iron oxybromide in P2/c, neutral vacant bromine site, 24-atom simulation cell
functional: rVV10
mean outward shift of the defect site's first shell of neighbours: 0.239 Å
largest shift of a host atom: 0.241 Å

SnGe5 in P-3m1, neutral Ge vacancy (site 3 of 5), 36-atom cell, Sn-rich
functional: PET-OMat-S (machine-learned potential)
formation energy: 1.9 eV

IrNi₇GeSi₇ in Pm, substitutional gold on the nickel site (site 7 of 7), 1/14 substitution
functional: r2SCAN+rVV10
substitution energy: 1.6 eV

Ni₂Zn₃Ge in Fd-3m, substitutional platinum on the nickel site, 1/8 substitution
functional: DFT (r2SCAN)
lattice constant a: 10.85 Å
mean distance from the doped site to its 12 nearest neighbours: 2.665 Å
change in volume per atom: 2.688 %

Ti₂NbC (110) in C2/m, slab thickness = 10.3 Å
functional: DFT (PBEsol)
work function: 3.4 eV

Sc₃Hf₄Zr₄ in P-1, neutral vacant hafnium site (next to 6 Hf, 1 Sc and 5 Zr), 44-atom simulation cell
functional: r2SCAN+SOC
density of states within about 0.4 eV of the Fermi level: 1.275 states/eV per atom

strontium lanthanum gallate (100) in I4mm, slab thickness = 5.8 Å
functional: DFT (PBEsol)
electron affinity: 2.1 eV

Y₂CuTe in P2₁/m, substitutional cobalt on the copper site, 1/8 substitution
functional: DFT (PBEsol)
substitution energy: 0.2 eV

Ir₃Rh₃Ti₂ in Pmmm
functional: DFT (PBEsol)
volume: 14 Å³/atom

tungsten dinitride (10-11) in P6₄22, slab thickness = 11.9 Å
functional: HISS+SOC
ionization potential: 5.5 eV

copper germanium sulfide in Imm2, substitutional selenium on the sulfur site (next to 3 Cu and 1 Ge), 1/15 substitution
functional: DFT (r2SCAN)
substitution energy: 0.4 eV

Pb₂Sn₂S₃Se in Pm, substitutional aluminum on the tin site (next to 4 S and 2 Se), 1/8 substitution
functional: DFT (r2SCAN)
remark: doubtful: it includes the strain energy of another functional's geometry
substitution energy: -0.5 eV